- HgPbS₂ [P3m1, #156]: DFT (PBEsol) isotropic shear modulus μ (Hill approximation) 15.49 GPa, VRH-averaged elastic modulus E 42.29 GPa, single-crystal elastic constant C11 79.98 GPa, single-crystal elastic constant C12 35.36 GPa, single-crystal elastic constant C13 39.06 GPa
- HfLaP₂ [R-3m, #166]: PET-MAD-S 1.6 (machine-learned potential) isotropic shear modulus μ (Hill approximation) 65.32 GPa, VRH-averaged elastic modulus E 160.4 GPa, single-crystal elastic constant C11 174.0 GPa, single-crystal elastic constant C12 43.20 GPa, single-crystal elastic constant C13 70.59 GPa, single-crystal elastic constant C33 168.7 GPa
- CoMoNbTi [Imm2, #44]: PET-OMat-S (machine-learned potential) isotropic shear modulus μ (Hill approximation) 55.07 GPa, VRH-averaged elastic modulus E 149.2 GPa, Poisson's ratio (Voigt–Reuss–Hill average) 0.355, v_L (polycrystal) 5.527 km/s, polycrystalline transverse sound velocity 2.621 km/s, θ_D^el 353.6 K
- Li3VO4 [I-42m]: PET-OMat-S (machine-learned potential) isotropic shear modulus μ (Hill approximation) 38.71 GPa, VRH-averaged elastic modulus E 96.83 GPa, single-crystal elastic constant C11 99.81 GPa, single-crystal elastic constant C12 43.73 GPa, single-crystal elastic constant C13 48.89 GPa, single-crystal elastic constant C33 99.92 GPa
- Pd4AuIn [C2/m]: PET-OMAD-S (machine-learned potential) isotropic shear modulus μ (Hill approximation) 49.65 GPa, VRH-averaged elastic modulus E 135.5 GPa, Poisson's ratio (Voigt–Reuss–Hill average) 0.365, v_L (polycrystal) 4.224 km/s, polycrystalline transverse sound velocity 1.950 km/s, θ_D^el 261.6 K
- ScCr2AlO6 [R3]: CHGNet 0.3.0 (machine-learned potential) isotropic shear modulus μ (Hill approximation) 72.62 GPa, VRH-averaged elastic modulus E 190.6 GPa, single-crystal elastic constant C11 277.2 GPa, single-crystal elastic constant C12 135.9 GPa, single-crystal elastic constant C13 118.7 GPa, single-crystal elastic constant C33 230.1 GPa
- C₃FeS₆Ta₆ [C2/m, #12]: MACE-MPA-0 (machine-learned potential) isotropic shear modulus μ (Hill approximation) 105.6 GPa, VRH-averaged elastic modulus E 257.8 GPa, Poisson's ratio (Voigt–Reuss–Hill average) 0.220, v_L (polycrystal) 5.502 km/s, polycrystalline transverse sound velocity 3.295 km/s, θ_D^el 443.9 K
- CoGe₃Pd₃Zr₂ [Amm2, #38]: SevenNet-l3i5 (machine-learned potential) (remark: doubtful: it relaxed to a cell whose proportions differ from the given one's by over 8%) isotropic shear modulus μ (Hill approximation) 40.23 GPa, VRH-averaged elastic modulus E 110.8 GPa, Poisson's ratio (Voigt–Reuss–Hill average) 0.377, v_L (polycrystal) 4.828 km/s, polycrystalline transverse sound velocity 2.147 km/s, θ_D^el 283.6 K
- AlOsRuZr [F-43m, #216]: MACE-MPA-0 (machine-learned potential) isotropic shear modulus μ (Hill approximation) 102.6 GPa, VRH-averaged elastic modulus E 265.4 GPa, single-crystal elastic constant C11 373.3 GPa, single-crystal elastic constant C12 134.4 GPa, single-crystal elastic constant C44 92.69 GPa, Poisson's ratio (Voigt–Reuss–Hill average) 0.293
- GaSb₃SnZn [Imm2, #44]: PET-OMAD-S (machine-learned potential) isotropic shear modulus μ (Hill approximation) 20.56 GPa, VRH-averaged elastic modulus E 53.57 GPa, Poisson's ratio (Voigt–Reuss–Hill average) 0.303, v_L (polycrystal) 3.578 km/s, polycrystalline transverse sound velocity 1.903 km/s, θ_D^el 203.3 K
- AgO₃P [R-3, #148]: DFT (PBEsol) isotropic shear modulus μ (Hill approximation) 52.15 GPa, VRH-averaged elastic modulus E 139.7 GPa, single-crystal elastic constant C11 347.9 GPa, single-crystal elastic constant C12 129.1 GPa, single-crystal elastic constant C13 62.51 GPa
- Sc2Fe2Al [Immm]: PET-OMat-S (machine-learned potential) isotropic shear modulus μ (Hill approximation) 45.30 GPa, VRH-averaged elastic modulus E 118.7 GPa, Poisson's ratio (Voigt–Reuss–Hill average) 0.309, v_L (polycrystal) 5.926 km/s, polycrystalline transverse sound velocity 3.113 km/s, θ_D^el 409.3 K
- BiO₈SbTl₂ [Immm, #71]: DFT (PBEsol) (remark: doubtful: the cell is unstable against strain in DFT) isotropic shear modulus μ (Hill approximation) 34.46 GPa, VRH-averaged elastic modulus E 94.88 GPa, Poisson's ratio (Voigt–Reuss–Hill average) 0.377, v_L (polycrystal) 4.481 km/s, polycrystalline transverse sound velocity 1.993 km/s, θ_D^el 278.9 K
- Co₁₂W [Im-3, #204]: SevenNet-l3i5 (machine-learned potential) isotropic shear modulus μ (Hill approximation) 30.71 GPa, VRH-averaged elastic modulus E 87.80 GPa, single-crystal elastic constant C11 299.6 GPa, single-crystal elastic constant C12 160.6 GPa, single-crystal elastic constant C44 16.49 GPa, Poisson's ratio (Voigt–Reuss–Hill average) 0.429
- Al₃InSe₄ [P6₃mc, #186]: MACE-MPA-0+D3(BJ) (machine-learned potential) isotropic shear modulus μ (Hill approximation) 17.38 GPa, VRH-averaged elastic modulus E 44.20 GPa, single-crystal elastic constant C11 68.28 GPa, single-crystal elastic constant C12 25.48 GPa, single-crystal elastic constant C13 15.49 GPa, single-crystal elastic constant C33 47.98 GPa
- O₅SrV₂ [Pmmn, #59]: MACE-MPA-0 (machine-learned potential) isotropic shear modulus μ (Hill approximation) 35.60 GPa, VRH-averaged elastic modulus E 90.23 GPa, Poisson's ratio (Voigt–Reuss–Hill average) 0.267, v_L (polycrystal) 5.370 km/s, polycrystalline transverse sound velocity 3.027 km/s, θ_D^el 412.1 K
- AuAg4 [Immm]: EAM (force field) isotropic shear modulus μ (Hill approximation) 32.55 GPa, VRH-averaged elastic modulus E 88.81 GPa, Poisson's ratio (Voigt–Reuss–Hill average) 0.364, v_L (polycrystal) 3.514 km/s, polycrystalline transverse sound velocity 1.624 km/s, θ_D^el 212.2 K
- Al₄LuNb₂ [I4/mmm, #139]: MACE-MPA-0 (machine-learned potential) isotropic shear modulus μ (Hill approximation) 64.24 GPa, VRH-averaged elastic modulus E 164.2 GPa, single-crystal elastic constant C11 175.6 GPa, single-crystal elastic constant C12 93.04 GPa, single-crystal elastic constant C13 81.97 GPa, single-crystal elastic constant C33 252.2 GPa
- AlCoRu₂ [P4/mmm, #123]: PET-OMat-S (machine-learned potential) isotropic shear modulus μ (Hill approximation) 92.82 GPa, VRH-averaged elastic modulus E 243.8 GPa, single-crystal elastic constant C11 365.4 GPa, single-crystal elastic constant C12 101.7 GPa, single-crystal elastic constant C13 180.6 GPa, single-crystal elastic constant C33 299.4 GPa
- Zr3W2 [I4/mmm], on the lattice of Ta3W2: PET-MAD-S 1.6 (machine-learned potential) isotropic shear modulus μ (Hill approximation) 17.75 GPa, VRH-averaged elastic modulus E 51.70 GPa, single-crystal elastic constant C11 204.8 GPa, single-crystal elastic constant C12 196.1 GPa, single-crystal elastic constant C13 193.7 GPa, single-crystal elastic constant C33 200.9 GPa
- HfZr3O8 [C222]: MACE-MPA-0 (machine-learned potential) isotropic shear modulus μ (Hill approximation) 35.00 GPa, VRH-averaged elastic modulus E 97.71 GPa, Poisson's ratio (Voigt–Reuss–Hill average) 0.396, v_L (polycrystal) 6.120 km/s, polycrystalline transverse sound velocity 2.542 km/s, θ_D^el 348.6 K
- Fe₂InTi₂ [P4/mbm, #127]: PET-OMat-S (machine-learned potential) isotropic shear modulus μ (Hill approximation) 51.10 GPa, VRH-averaged elastic modulus E 134.8 GPa, single-crystal elastic constant C11 194.5 GPa, single-crystal elastic constant C12 101.3 GPa, single-crystal elastic constant C13 97.89 GPa, single-crystal elastic constant C33 145.1 GPa
- Ge₅HfRh₁₀ [Pm, #6]: PET-OMAD-S (machine-learned potential) isotropic shear modulus μ (Hill approximation) 68.18 GPa, VRH-averaged elastic modulus E 183.4 GPa, Poisson's ratio (Voigt–Reuss–Hill average) 0.345, v_L (polycrystal) 4.979 km/s, polycrystalline transverse sound velocity 2.424 km/s, θ_D^el 336.0 K
- PtCu3Al [Imm2]: SevenNet-l3i5 (machine-learned potential) isotropic shear modulus μ (Hill approximation) 42.97 GPa, VRH-averaged elastic modulus E 117.9 GPa, Poisson's ratio (Voigt–Reuss–Hill average) 0.372, v_L (polycrystal) 4.488 km/s, polycrystalline transverse sound velocity 2.025 km/s, θ_D^el 288.5 K
- Ni₃Ta [Pmmn, #59]: PET-OMat-S (machine-learned potential) isotropic shear modulus μ (Hill approximation) 88.45 GPa, VRH-averaged elastic modulus E 234.3 GPa, Poisson's ratio (Voigt–Reuss–Hill average) 0.325, v_L (polycrystal) 5.313 km/s, polycrystalline transverse sound velocity 2.707 km/s, θ_D^el 391.5 K
- Lu₂O [P-3m1, #164]: SevenNet-l3i5 (machine-learned potential) isotropic shear modulus μ (Hill approximation) 40.76 GPa, VRH-averaged elastic modulus E 102.7 GPa, single-crystal elastic constant C11 95.73 GPa, single-crystal elastic constant C12 15.62 GPa, single-crystal elastic constant C13 63.31 GPa, single-crystal elastic constant C33 310.1 GPa
- Al₆CaMn [P4/mmm, #123]: MACE-MPA-0 (machine-learned potential) (remark: doubtful: it relaxed to a cell whose proportions differ from the given one's by over 8%) isotropic shear modulus μ (Hill approximation) 32.94 GPa, VRH-averaged elastic modulus E 85.55 GPa, single-crystal elastic constant C11 105.9 GPa, single-crystal elastic constant C12 45.10 GPa, single-crystal elastic constant C13 56.53 GPa, single-crystal elastic constant C33 110.5 GPa
- MgMn2SSe2 [Imm2], on the lattice of MgZn2SSe2: MACE-MPA-0 (machine-learned potential) isotropic shear modulus μ (Hill approximation) 9.21 GPa, VRH-averaged elastic modulus E 26.22 GPa, Poisson's ratio (Voigt–Reuss–Hill average) 0.423, v_L (polycrystal) 4.276 km/s, polycrystalline transverse sound velocity 1.558 km/s, θ_D^el 183.5 K
- Ca2CrTaO6 [C2/m]: MACE-MPA-0+D3(BJ) (machine-learned potential) isotropic shear modulus μ (Hill approximation) 86.01 GPa, VRH-averaged elastic modulus E 221.9 GPa, Poisson's ratio (Voigt–Reuss–Hill average) 0.290, v_L (polycrystal) 7.116 km/s, polycrystalline transverse sound velocity 3.869 km/s, θ_D^el 564.1 K
- Na2ZnTiTe4 [I-4]: PET-OMat-S (machine-learned potential) isotropic shear modulus μ (Hill approximation) 5.85 GPa, VRH-averaged elastic modulus E 16.10 GPa, single-crystal elastic constant C11 33.60 GPa, single-crystal elastic constant C12 19.02 GPa, single-crystal elastic constant C13 18.74 GPa, single-crystal elastic constant C33 21.45 GPa
- Co₅Nb₃Ti₂ [P4/mmm, #123]: PET-OMat-S (machine-learned potential) isotropic shear modulus μ (Hill approximation) 57.48 GPa, VRH-averaged elastic modulus E 156.0 GPa, single-crystal elastic constant C11 251.4 GPa, single-crystal elastic constant C12 127.4 GPa, single-crystal elastic constant C13 153.4 GPa, single-crystal elastic constant C33 273.3 GPa
- Cl₄FFeK₂ [P4/mmm, #123]: SevenNet-0 (machine-learned potential) (remark: not the ground state) isotropic shear modulus μ (Hill approximation) 9.67 GPa, VRH-averaged elastic modulus E 24.74 GPa, single-crystal elastic constant C11 28.95 GPa, single-crystal elastic constant C12 5.85 GPa, single-crystal elastic constant C13 12.38 GPa, single-crystal elastic constant C33 63.99 GPa